First-principles data

PtPd3Fe4 (space group I4/mmm), in the ferromagnetic phase | WC | density of states within about 0.4 eV of the Fermi level 0.708 states/eV per atom | spin polarisation near the Fermi level -52.41 % | largest spin moment on one atom 2.933 μB
LaNi3PtIn6 (space group Amm2) | r2SCAN+rVV10 | density of states within about 0.4 eV of the Fermi level 0.424 states/eV per atom
Sr4Ni3AuIn4 (space group Pm) | optPBE-vdW | density of states within about 0.4 eV of the Fermi level 0.620 states/eV per atom
La4Ni6Rh2SiGe7 (space group I-42m) | PBEsol | density of states within about 0.4 eV of the Fermi level 0.609 states/eV per atom | shear modulus (Hill average) 52.40 GPa | Young's modulus (Hill average) 138.7 GPa | elastic constant C11 166.1 GPa | elastic constant C12 112.8 GPa | elastic constant C13 109.5 GPa
PdInF6 (space group P21/c) | PBEsol | density of states within about 0.4 eV of the Fermi level 0.251 states/eV per atom | energy relative to the P-1 order -56.99 meV/atom
SrCaIr3Rh (space group R3m) | mBEEF | density of states within about 0.4 eV of the Fermi level 0.976 states/eV per atom
LuScNb2Si2 (space group Pmma) | PBEsol | density of states within about 0.4 eV of the Fermi level 0.781 states/eV per atom
La6Bi3PSe2 (space group C2/m) | r2SCAN+SOC | density of states within about 0.4 eV of the Fermi level 0.388 states/eV per atom
CoNi7Si2Ge2 (space group Pm), -1% biaxial strain in the (010) plane | PBEsol | density of states within about 0.4 eV of the Fermi level 0.476 states/eV per atom | energy relative to the unstrained cell 1.936 meV/atom | mean in-plane stress, positive in tension -2.867 GPa
PuAl3 (space group R-3m) | r2SCAN (remark: not the ground state) | density of states within about 0.4 eV of the Fermi level 0.767 states/eV per atom | spin polarisation near the Fermi level 49.56 % | largest spin moment on one atom 5.029 μB
LaCr7O12 (space group Im-3) | PBEsol (remark: doubtful) | density of states within about 0.4 eV of the Fermi level 0.459 states/eV per atom
Cu3AgPb2S4Se2 (space group P1), fixed Cu3AgSn2S4Se2 cell | r2SCAN | density of states within about 0.4 eV of the Fermi level 0.543 states/eV per atom
ZrPt3Se5Te3 (space group P3m1), shear strain of +2.25% between the [11-20] and [1-100] directions | rev-vdW-DF2 | density of states within about 0.4 eV of the Fermi level 0.348 states/eV per atom | energy relative to the unstrained cell 1.682 meV/atom | shear stress 1.058 GPa
V4NO (space group I41md), fixed Ti4NO cell | optB86b-vdW | density of states within about 0.4 eV of the Fermi level 1.018 states/eV per atom
Ba6NiAu (space group P-31c), shear strain of +2.25% between the [1-100] and [0001] directions | HISS | density of states within about 0.4 eV of the Fermi level 0.761 states/eV per atom
Si5S6 (space group C2/m), -0.8% [100] uniaxial strain | HSE06 | density of states within about 0.4 eV of the Fermi level 0.235 states/eV per atom
PdPt3Si4 (space group Cc) | r2SCAN | density of states within about 0.4 eV of the Fermi level 0.235 states/eV per atom | energy relative to the Pm order -1.382 meV/atom
Ca2In (space group Pnma), +2% (001) biaxial strain | r2SCAN | density of states within about 0.4 eV of the Fermi level 0.740 states/eV per atom | energy relative to the unstrained cell 4.427 meV/atom | mean in-plane stress, positive in tension 1.145 GPa
NbGeSi2O8 (space group Pm) | mTASK | density of states within about 0.4 eV of the Fermi level 0.090 states/eV per atom
Cd3Hg3Se5Te (space group C2/m), fixed Zn3Hg3Se5Te cell | PBEsol | density of states within about 0.4 eV of the Fermi level 0.324 states/eV per atom
Ba2Hf13O22 (space group Cmce) | AM05 | density of states within about 0.4 eV of the Fermi level 0.279 states/eV per atom
ZrSnTe10 (space group Amm2), under 4 GPa | rev-vdW-DF2 (remark: doubtful: it relaxed to a cell whose proportions differ from the given one's by over 8%) | density of states within about 0.4 eV of the Fermi level 0.475 states/eV per atom
BaTa4C6 (space group P4/mmm), -1% uniaxial strain along [110] | PBEsol | density of states within about 0.4 eV of the Fermi level 0.548 states/eV per atom | energy relative to the unstrained cell 0.458 meV/atom | uniaxial stress, positive in tension -0.892 GPa
TaCoGe (space group P-43m) | HLE17 | density of states within about 0.4 eV of the Fermi level 0.777 states/eV per atom
Ge5Te6 (space group R-3m), +2% (0001) biaxial strain | optB88-vdW | density of states within about 0.4 eV of the Fermi level 0.519 states/eV per atom
Cu2ZnGeS4 (space group Ama2), -0.75% (100) biaxial strain | r2SCAN | density of states within about 0.4 eV of the Fermi level 0.310 states/eV per atom | energy relative to the unstrained cell 0.745 meV/atom | mean in-plane stress, positive in tension -0.677 GPa
Ti2NbAl9 (space group C2/m) | PBEsol | density of states within about 0.4 eV of the Fermi level 0.359 states/eV per atom
GaBAl3O8 (space group Cm) | r2SCAN (remark: doubtful: the average over energy may be far from the value at the Fermi level itself, and can even change the other way) | density of states within about 0.4 eV of the Fermi level 0.400 states/eV per atom
Ba2Nb5O9 (space group P4/mmm), +1% (001) biaxial strain | WC | density of states within about 0.4 eV of the Fermi level 0.211 states/eV per atom
Hf2Ta3Si4 (space group P21/c) | LDA | density of states within about 0.4 eV of the Fermi level 0.349 states/eV per atom
MgCdRh8Zn4Sn2 (space group I4/mmm) | HISS | density of states within about 0.4 eV of the Fermi level 0.247 states/eV per atom
AgCd2GaO4 (space group Fmm2) | BLYP | density of states within about 0.4 eV of the Fermi level 0.261 states/eV per atom